Calculated properties

We ran HSE12s on ZrAgIn (space group P63/mmc) and found that its density of states within about 0.2 eV of the Fermi level is 0.592 states/eV per atom. When Ti5AlC2 (space group P-6m2, hexagonal) is calculated with SCAN, the density of states within about 0.2 eV of the Fermi level is 0.427 states/eV per atom. We ran r²SCAN on Pt2Al3 (space group I4/mmm) and found that its density of states within about 0.2 eV of the Fermi level is 0.230 states/eV per atom, its Drude plasma energy (mean over directions) is 6.558 eV, its Drude plasma energy (in the basal plane) is 7.706 eV, its Drude plasma energy (along c) is 3.200 eV, its resistivity times mean free path, ρλ (mean over directions) is 12.87 10⁻¹⁶ Ω m² and its resistivity times mean free path, ρλ (in the basal plane) is 9.287 10⁻¹⁶ Ω m². We ran LDA on NbRh3In2 (space group P4/mmm, tetragonal) and found that its density of states within about 0.2 eV of the Fermi level is 0.563 states/eV per atom. We ran SCAN on PtPdSi (space group F-43m, cubic) and found that its density of states within about 0.2 eV of the Fermi level is 0.425 states/eV per atom and its mean Fermi velocity is 6.703 10⁵ m/s. We ran PBEsol on NaIrF6 (space group R-3) (+3% uniaxial strain along [1-100]) and found that its density of states within about 0.2 eV of the Fermi level is 0.962 states/eV per atom, its spin polarisation near the Fermi level is -100 %, its largest spin moment on one atom is 0.994 μB, its energy relative to the unstrained cell is 0.360 meV/atom and its uniaxial stress, positive in tension is 0.187 GPa. We ran r²SCAN+SOC on WRu3Cu2 (space group P4/mmm) and found that its density of states within about 0.2 eV of the Fermi level is 1.311 states/eV per atom. We ran r²SCAN+SOC on Pt6CdAg3 (space group Pm, monoclinic) ((010) in-plane biaxial strain of +1.5%) and found that its density of states within about 0.2 eV of the Fermi level is 0.545 states/eV per atom.